When zinc-site magnesium adjacent to indium-site tungsten in monoclinic InGaZnO4 (indium gallium zinc oxide) [P2/m] (Ga and Zn ordered in rows, charge +1, spin 1, on the In site with 6 O at a mean 2.19 Å, about C1 symmetry, nucleus: W with 6 O at 2.02 to 2.12 Å, part of the defect and with the most spin) is calculated with DD-PBE0 on HSE06 geometries (remark: transition-metal guests' couplings missed their lab check; sensitive to the k-mesh; much of the isotropic part may be the PAW potential's error; the PAW potential made test molecules' isotropic parts too large; rough, as it's sensitive to the k-mesh; the orbital term is left out, and may be large; the isotropic part lacks core polarization), the isotropic ¹⁸³W hyperfine coupling a is -138 MHz.
When aluminum-site tungsten in w-aluminium nitride (charge +2, spin 1/2, about Cs symmetry, nucleus: W with 4 N at 1.90 to 1.96 Å, part of the defect and with the most spin) is calculated with DD-PBE0 on HSE06 geometries (remark: transition-metal guests' couplings missed their lab check; much of the isotropic part may be the PAW potential's error; the PAW potential made test molecules' isotropic parts too large; the orbital term is left out, and may be large; the isotropic part lacks core polarization), the isotropic ¹⁸³W hyperfine coupling a is -153 MHz.